Crystal	Space group	Case	Functional	Remark	Result
MgZrAu₆	C2/m, No. 12	Zr-site Hf (Hf_Zr), 1 in every 4 substituted	DFT-LDA	-	N(E) within ~0.4 eV of E_F 0.358 states/eV per atom
Sc₃ZnO	P6₃/m, No. 176	O-site N (N_O), 1 in every 6 substituted	GGA-PBEsol	-	N(E) within ~0.4 eV of E_F 0.817 states/eV per atom
HfPd₉Sn₂	P4/mmm, No. 123	neutral Hf antisite on the Pd site (Hf_Pd) (site 1 of 4), 24-site supercell	GGA-PBEsol	-	N(E) within ~0.4 eV of E_F 0.429 states/eV per atom
TiTa₂Mo₃	P4/mmm, No. 123	neutral vacant Mo site (Va_Mo) (next to 8 Ta), 24-site supercell	r²SCAN	-	N(E) within ~0.4 eV of E_F 1.138 states/eV per atom
BaCuSnSb	P21/m	-	GGA-PBEsol	-	N(E) within ~0.4 eV of E_F 0.402 states/eV per atom
G-phase Ti₆Ni₇Al₁₆	-	Al-site Zn (Zn_Al) (12-fold site), 1 in every 16 substituted	r2SCAN+rVV10	-	N(E) within ~0.4 eV of E_F 0.389 states/eV per atom
Ba₃ScZr₂O₉	P3̄m1, No. 164	Ba-site K (K_Ba) (site 2 of 2), 1 in every 6 substituted	HSE	-	N(E) within ~0.4 eV of E_F 0.484 states/eV per atom
Y5Ge3	P63/mcm	-	vdW-DF3-opt2	-	N(E) within ~0.4 eV of E_F 0.638 states/eV per atom
SrCuGe	P6̄m2, No. 187	-	DFT-LDA	doubtful	N(E) within ~0.4 eV of E_F 0.574 states/eV per atom
Ru2Ni2Cu3	R3m	-	r2SCAN+SOC	-	N(E) within ~0.4 eV of E_F 0.998 states/eV per atom
Cu₆CrO₈	Fm3̄m, No. 225	neutral H interstitial (Hᵢ), 30-site supercell	r²SCAN	doubtful: the cells may be in different spin or electronic states, so their differences needn't come from the stated change	N(E) within ~0.4 eV of E_F 0.264 states/eV per atom; spin polarization ratio near the Fermi energy 11.41 %; net μ_spin per cell 4.19 Bohr magnetons; maximum local spin moment 2.635 Bohr magnetons
Mg₉InGa₂	P4/mmm, No. 123	Ga-site Ge (Ge_Ga), 12.5% Ge doping	HLE17	-	N(E) within ~0.4 eV of E_F 0.391 states/eV per atom
MgTiPdIn	P4mm, No. 99	In-site Ge (Ge_In), 1 in every 8 substituted	r²SCAN	-	N(E) within ~0.4 eV of E_F 0.719 states/eV per atom
Sr2CuGa	R3m	Na substituting for Sr (site 1 of 2), 1 in 14	r2SCAN+D3(BJ)-ATM	-	N(E) within ~0.4 eV of E_F 0.726 states/eV per atom
Co₂CuAl₃	P4/mmm, No. 123	-	BLYP	-	N(E) within ~0.4 eV of E_F 0.409 states/eV per atom
VGa₂	Fddd, No. 70	-	r²SCAN	-	N(E) within ~0.4 eV of E_F 0.654 states/eV per atom
ordered Mg₂.₅Zn₀.₅In	C2/m, No. 12	neutral vacant In site (Va_In), 32-site supercell	r²SCAN	-	N(E) within ~0.4 eV of E_F 0.380 states/eV per atom
A15 V3Al	-	Bi substituting for Al, 1 out of 8	MS0	-	N(E) within ~0.4 eV of E_F 1.178 states/eV per atom; spin polarization ratio near the Fermi energy -13.08 %; maximum local spin moment 0.460 Bohr magnetons
Ba₂Mg₆Ga₃	P31m, No. 157	-	SCAN	-	N(E) within ~0.4 eV of E_F 0.643 states/eV per atom
Ti6Ir7Al16	Fm-3m	neutral Ir vacancy (site 2 of 2), 29-atom cell	GGA-PBEsol	-	N(E) within ~0.4 eV of E_F 0.524 states/eV per atom
HfTiGe	P31m, No. 157	Hf-site Mo (Mo_Hf), 1 in every 9 substituted	HSE	-	N(E) within ~0.4 eV of E_F 0.337 states/eV per atom
Ca₂TiIr₃	P6₃/mmc, No. 194	-	mTASK	-	N(E) within ~0.4 eV of E_F 0.600 states/eV per atom
hcp aluminum	-	Li substitutional (Li_Al), 2.78% Li doping	LAK	doubtful	N(E) within ~0.4 eV of E_F 0.345 states/eV per atom
Fe2Co2Al7	C2/m	-	PBEsol+SOC	-	N(E) within ~0.4 eV of E_F 0.607 states/eV per atom; maximum local spin moment 0.932 Bohr magnetons; highest atom-resolved orbital moment m_L in absolute value 0.029 Bohr magnetons
CaZnIn₅	P4/mmm, No. 123	Ca-site Hf (Hf_Ca), 1 in every 4 substituted	optPBE-vdW	-	N(E) within ~0.4 eV of E_F 0.416 states/eV per atom
perovskite Ti₃AlC	-	Al-site As (As_Al), 14.3% As doping	GGA-PBEsol	-	N(E) within ~0.4 eV of E_F 0.747 states/eV per atom
ZrTa₂Pt₂Se₁₀	P3̄m1, No. 164	neutral vacant Se site (Va_Se) (site 5 of 5), 45-site supercell	OFR2	-	N(E) within ~0.4 eV of E_F 0.346 states/eV per atom
Hf₃Zr₂Ge₃	P6₃/mcm, No. 193	Ge-site As (As_Ge), 1 in every 12 substituted	HSE	-	N(E) within ~0.4 eV of E_F 0.386 states/eV per atom
Pt₇Cu	Fm3̄m, No. 225	Cu-site Sn (Sn_Cu), 25% Sn doping	GGA-PBEsol	doubtful	N(E) within ~0.4 eV of E_F 1.074 states/eV per atom
CuGePS	R3m, No. 160	Ge-site Ga (Ga_Ge), 1 in every 13 substituted	r²SCAN	-	N(E) within ~0.4 eV of E_F 0.153 states/eV per atom
Ag₅InSn	P4/mmm, No. 123	Sn-site Ge (Ge_Sn), 1 in every 4 substituted	GGA-PBEsol	doubtful: it relaxed to a cell whose proportions differ from the given one's by over 8%	N(E) within ~0.4 eV of E_F 0.362 states/eV per atom
tetragonal diiron boride	-	B-site O (O_B), 25% O doping	optB88-vdW+U	-	N(E) within ~0.4 eV of E_F 0.318 states/eV per atom; spin polarization ratio near the Fermi energy -29.60 %; net μ_spin per cell 22.46 Bohr magnetons; maximum local spin moment 2.937 Bohr magnetons